Formula; Space group; Case; Theory; Result
Ba3HfTi2O9; Amm2; -2.25% biaxial strain in the (010) plane; PET-OMat-S (machine-learned potential); "energy relative to the unstrained cell 13.44 meV/atom; mean in-plane stress, positive in tension -7.154 GPa"
TiPdGe; P-6m2; -; OFR2; "density of states within about 0.2 eV of the Fermi level 0.494 states/eV per atom; mean Fermi velocity 3.773 10⁵ m/s"